Crystal	Symmetry	System	Theory	Remark	Surface energy [J/m²]	observed
IrCoPtAl intermetallic	P4mm, #99	(110) facet, thickness t = 5.9 Å	LDA	doubtful: it includes the strain energy of another functional's geometry	2.75	-
Cs2InCrI6 (cesium indium chromium iodide)	Fm-3m, #225	(110) facet, thickness t = 8.3 Å	HSE06	not the ground state	0.09	-
ilmenite-type ZnGeO3	-	(10-11) facet, thickness t = 8.2 Å	SevenNet-l3i5 (machine-learned potential)	-	1.13	-
OsGa2 intermetallic	Fddd, #70	(001) facet, thickness t = 6.5 Å	r2SCAN	-	1.96	-
Cu2HfSSe2	C2/m, #12	(001) facet, thickness t = 13.3 Å	PET-MAD-S 1.6+D3(BJ) (machine-learned potential)	-	0.63	-
BPSe4	I-4, #82	(100) facet, thickness t = 5.6 Å	r²SCAN+rVV10	doubtful: it includes the strain energy of another functional's geometry	0.41	-
Nb2CuAl3	P63/mmc	(10-10) surface, 13.3 Å film	mBEEF	doubtful: it includes the strain energy of another functional's geometry	2.14	-
SrCuGaSi2 (strontium copper gallium silicide)	I-4m2, #119	(100) facet, thickness t = 6.4 Å	r²SCAN+SOC	doubtful: it includes the strain energy of another functional's geometry	0.82	-
Y3RuAl3Sn2 intermetallic	P-62m, #189	(10-10) facet, thickness t = 6.2 Å	PET-MAD-S 1.6 (machine-learned potential)	-	1.27	-
L12 MnPd3	Pm-3m, #221	(111) facet, thickness t = 4.4 Å	HSE06	doubtful: it includes the strain energy of another functional's geometry	1.33	-
MgFe6Ge4 (magnesium iron germanide)	R-3m, #166	(0001) facet, thickness t = 19.5 Å	PBEsol	-	1.61	-
SrInP (strontium indium phosphide)	Pnma, #62	(100) facet, thickness t = 3.7 Å	LDA	-	0.77	-
La2Fe3 intermetallic	P-3m1, #164	(10-10) facet, thickness t = 10.5 Å	r2SCAN	doubtful: it includes the strain energy of another functional's geometry	1.35	-
Pt	-	(110) facet, thickness t = 9.7 Å	SevenNet-l3i5 (machine-learned potential)	-	1.49	Pt (Fm-3m): mean surface energy 2.28 J/m² (at the melting point)
SrAgCrTe3	P21/m	(010) surface, 6.3 Å film	PET-OMat-S (machine-learned potential)	-	0.48	-
Cs2PoI6	Fm-3m, #225	(111) facet, thickness t = 13.5 Å	LAK	doubtful: it includes the strain energy of another functional's geometry	0.09	-
KGeTe3	P-1, #2	(001) facet, thickness t = 6.5 Å	PET-OMat-S (machine-learned potential)	-	0.18	-
Y2FeC2 (yttrium iron carbide)	C2/m, #12	(001) facet, thickness t = 22.5 Å	MACE-MPA-0 (machine-learned potential)	-	1.76	-
KCuTe (potassium copper telluride)	P-6m2, #187	(11-20) facet, thickness t = 11.0 Å	r²SCAN+SOC	doubtful: it includes the strain energy of another functional's geometry	0.38	-
TaVB4 (tantalum vanadium boride)	P6/mmm, #191	(11-20) facet, thickness t = 4.6 Å	PET-OMat-S (machine-learned potential)	-	3.02	-
Au4Cu2Zn3 intermetallic	C2/m, #12	(010) facet, thickness t = 3.8 Å	PET-MAD-S 1.6 (machine-learned potential)	-	1.12	-
La5Ga2 intermetallic	C2/c, #15	(001) facet, thickness t = 13.0 Å	HSE06	doubtful: it includes the strain energy of another functional's geometry	0.95	-
V2AuS4 (vanadium gold sulfide)	Imm2, #44	(110) facet, thickness t = 15.3 Å	PET-OMAD-S (machine-learned potential)	-	1.13	-
Hf3Zr2CN4	I4mm, #107	(110) facet, thickness t = 6.8 Å	PET-OMat-S (machine-learned potential)	-	1.21	-
HfCoSi (hafnium cobalt silicide)	Pnma, #62	(001) facet, thickness t = 10.5 Å	BEEF-vdW	doubtful: it includes the strain energy of another functional's geometry	2.79	-
Pd5Ag7 intermetallic	C2/m, #12	(100) facet, thickness t = 19.3 Å	optPBE-vdW	doubtful: it includes the strain energy of another functional's geometry	1.22	-
SrMg4Ga2 intermetallic	Cmmm, #65	(100) facet, thickness t = 4.5 Å	HSE06	doubtful: it includes the strain energy of another functional's geometry	0.81	-
Ba2N (barium nitride)	R-3m, #166	(11-20) facet, thickness t = 9.9 Å	LDA	doubtful: it includes the strain energy of another functional's geometry	0.40	-
TiNb3CN3	R3m, #160	(11-20) facet, thickness t = 7.7 Å	PBEsol	-	2.78	-
ordered Mg0.4Hg0.2Zn0.4Te	Imm2, #44	(100) facet, thickness t = 4.4 Å	SOGGA	doubtful: it includes the strain energy of another functional's geometry	0.27	-
Fe2PtNi	I4/mmm	(100) surface, 5.5 Å film	BEEF-vdW	doubtful: it includes the strain energy of another functional's geometry	2.19	-
LaZrPd2Sb2 (lanthanum zirconium palladium antimonide)	P-3m1, #164	(11-20) facet, thickness t = 9.1 Å	r²SCAN+SOC	-	1.11	-